{"formula": "LuNi2Si2", "sg": "I4/mmm", "case": "+2% uniaxial strain along [100], other dimensions held", "xc": "r²SCAN", "mean nearest-neighbour distance [Å]": 2.423, "shortest Lu nearest-neighbour distance [Å]": 3.020, "longest Lu–neighbour distance in the first coordination sphere [Å]": 3.094}